First-principles data

According to PBE, BST50 (Fm-3m) ((001) plane strained biaxially by -1.2%) (remark: doubtful) has a mh* (harmonic average over directions) of 1.163 mₑ.
According to bond-order (force field), Cd3SeTe2 (I-4m2) (-1.2% axial strain in the [100] direction) has a cell volume per atom of 31.6 Å3/atom.
According to PBEsol, RuCo2NiSi8 (Cm) has a cell volume per atom of 13.2 Å3/atom.
In experiments on BaMoO3 (perovskite type, Pm-3m) at ambient pressure, a = 4.04 Å and the density is 7.079 g/cm³ (X-ray cell volume). At the PBEsol level, cubic perovskite BaMoO3 (external pressure of 4 GPa) shows a lattice parameter along the a axis of 3.985 Å, a density ρ of 7.378 g/cm3, an average nearest-neighbor distance of 2.158 Å, a shortest Ba–neighbor distance in the first coordination shell of 2.818 Å, a distance from barium to the furthest atom in its first coordination sphere of 2.818 Å and a relative volume change of -1.923 %.